Computed values

compound & space group & case & method & remark & Se 3d core-level binding energy shift relative to substitutional Se on the S site in charge state 0 [eV] \\
\hline
2H-molybdenum disulfide & P63/mmc & Cl_S–Se_S pair, 2H polytype, at the measured lattice, charge +1, atom: Se with 3 Mo at 2.52 Å and 6 S at 3.18 Å, part of the defect & PBEsol ΔSCF on r2SCAN geometries & such values missed their lab check, which had only other elements & 0.44 \\